Calculated properties

Fe3Ge in Pm-3m, No. 221, germanium-site lead, sublattice concentration 1/8 | LDA (remark: doubtful: it includes the strain energy of another functional's geometry) | energy of substitution: 2.62 eV
Pd2AuSi4 in R-3m, No. 166, neutral missing palladium atom, 28-site supercell | PBEsol | density of states within about 0.4 eV of the Fermi energy: 0.332 states/eV per atom
Sc3PdAg2 in P4/mmm, (101) surface, 9.5 Å film | r²SCAN | calculated bandgap: 0.00 eV
CaHSBr in P63mc, (11-20) surface, 6.5 Å film | HSE06 | electron affinity (EA): 1.85 eV
CaZnIn in P-62m, (10-10) surface, 18.8 Å film | vdW-DF2 | work function φ: 3.41 eV
MgHfNi in P-62m | SevenNet-0 (machine-learned potential) | isotropic shear modulus μ (Hill approximation): 10.44 GPa | VRH-averaged elastic modulus E: 30.37 GPa | second-order elastic constant C11: 114.7 GPa | second-order elastic constant C12: 105.2 GPa | second-order elastic constant C13: 110.6 GPa | second-order elastic constant C33: 118.2 GPa
PdPt2NiGe2 in P3m1 | PBEsol | formation enthalpy: -0.39 eV atom⁻¹
Pd13Tl9 in P-3m1, No. 164, neutral missing thallium atom (site 2 of 3), 44-atom supercell, Tl-rich conditions | r²SCAN (remark: doubtful) | defect formation enthalpy ΔH_f: 1.70 eV
Cs2IrOCl5 in Cmcm, No. 63 | r2SCAN+rVV10 | calculated largest eigenvalue gap in the neighborhood of the Fermi level: 1.490 eV | calculated occupied-unoccupied gap: 1.490 eV
SrPdZnGa in R3m, No. 160, neutral missing strontium atom, 32-atom supercell, elemental reference states | HSE06 (remark: doubtful: it includes the strain energy of another functional's geometry) | defect formation enthalpy ΔH_f: 2.51 eV
CaYZn10 in Pmmm, No. 47, neutral calcium self-interstitial, 24-site supercell | vdW-DF3-opt1 | density of states within about 0.4 eV of the Fermi energy: 0.289 states/eV per atom
Y4RuIr in C2/c, No. 15, iridium-site palladium, sublattice concentration 1/4 | HSE06 | density of states within about 0.4 eV of the Fermi energy: 0.670 states/eV per atom